First-principles data

With HSE06 on r2SCAN geometries, we obtain for platinum interstitial at the 30° Shockley partial in cubic Si (Fd-3m) (Burgers vector 1/6⟨112⟩, line along ⟨110⟩, glide plane (111), core structure: glide set, with its core atoms paired along the line, one defect per 15.4 Å of line) (remark: the same calculation in r2SCAN missed its lab check) a binding energy to the dislocation in charge state 0 (positive = attractive) of 1.22 eV.